Simulation summary

## TiSiO4 (Cmmm, orthorhombic)
PBEsol results
hole mass (harmonic mean over directions): 1.778 m_e
shear modulus (Hill average): 149.6 GPa
Young's modulus (Hill average): 375.9 GPa
Poisson's ratio (Hill average): 0.256
longitudinal speed of sound in a polycrystal: 10.36 km/s

## Ag4FCl3 (P4/mmm, tetragonal), biaxially strained by -1% in the (110) plane
PBEsol results
hole mass (harmonic mean over directions): 0.657 m_e
energy relative to the unstrained cell: 1.024 meV/atom
mean in-plane stress, positive in tension: -0.792 GPa

## Al3AsSb2 (I-4m2, tetragonal)
WC results
hole mass (harmonic mean over directions): 0.183 m_e

## ordered Ga0.75Al0.25As (I-42m, tetragonal), under uniaxial strain of +2% in the [100] direction
PBEsol results
hole mass (harmonic mean over directions): 0.101 m_e
energy relative to the unstrained cell: 2.157 meV/atom
uniaxial stress, positive in tension: 1.560 GPa